{"formula": "Sr2ZrTiO6", "sg": "Pmm2", "case": "at 4 GPa", "xc": "r²SCAN", "lattice constant a [Å]": 4.014, "lattice constant b [Å]": 7.950, "lattice constant c [Å]": 4.064, "density [g/cm³]": 5.254, "mean distance to the nearest neighbour [Å]": 2.090, "shortest distance from Sr to its first shell of neighbours [Å]": 2.690}